Formula & Method & Remark & Result & measured \\
\hline
Pb(111) on AlPO4(10−12) (berlinite structure) & r²SCAN+rVV10 with HSE06 band edges & - & electron Schottky barrier 2.35 eV & - \\
I41md NbAs(001) on I41/amd TiO2(112) & r²SCAN+rVV10 with HSE06 band edges & this method failed a lab check: a barrier's change between two metals on one substrate & electron Schottky barrier 0.21 eV & - \\
cubic Mo(110) on top of cubic IrSb$_3$(110) & r²SCAN+rVV10 with HSE06 band edges & this method failed a lab check: a barrier's change between two metals on one substrate & electron Schottky barrier 0.58 eV; hole Schottky barrier 0.12 eV & - \\
Fe on top of CdTe(001) & r²SCAN with HSE06 band edges & this method failed a lab check: a barrier's change between two contacts on one III–V crystal; this method failed a lab check: a barrier's change between two nitrides or other such compounds on Si or Ge & electron Schottky barrier 0.43 eV; hole Schottky barrier 0.82 eV & Fe on CdTe: Schottky barrier for electrons = 0.78 eV (300 K, n-type; average where reported values spread) \\
tetragonal Ta$_2$B(101) on top of rhombohedral GeSb$_2$Te$_4$(0001) & r²SCAN+rVV10 with HSE06 band edges & this method failed a lab check: a barrier's change between two metals on one substrate & electron Schottky barrier -0.01 eV; hole Schottky barrier 0.14 eV & - \\
rhombohedral PdCoO$_2$(01$\bar{1}$2) on top of cubic InSb(100) & r²SCAN+rVV10 with HSE06 band edges & this method failed a lab check: a barrier's change between two metals on one substrate & electron Schottky barrier 0.10 eV; hole Schottky barrier -0.04 eV & - \\
orthorhombic Ti$_3$B$_4$(001) on top of cubic HfO$_2$(111) & r²SCAN+rVV10 with HSE06 band edges & this method failed a lab check: a barrier's change between two metals on one substrate & electron Schottky barrier 0.96 eV & - \\
film of a-Ti$_{0.9}$Sm$_{0.1}$O$_{1.19}$N$_{0.51}$ on 1L-MoS$_2$ & r²SCAN with hybrid band edges & a learned potential made the glass; this method failed its lab check; 4f levels left out & CBO (insulator relative to the semiconductor) 0.502 eV & - \\